DFT results

Calculations on rhombohedral Al1 Cu1 O2 (#160) (at 1.5 GPa) with GGA-PBEsol yield a computed energy band gap of 0.00 eV.
Calculations on monoclinic ordered GaSe₀.₈₇₅S₀.₁₂₅ (#8) (+0.75% [100]/[010] shear strain) with vdW-DF yield a computed energy band gap of 0.98 eV.
Calculations on triclinic N2 O1 Zr2 (#1) (-1.5% axial strain in the [001] direction) with HSE06@PBE yield a computed energy band gap of 3.23 eV.
With HSEsol, we obtain for cubic Cd1 O6 V2 (#225) (at 10 GPa) a computed energy band gap of 0.94 eV.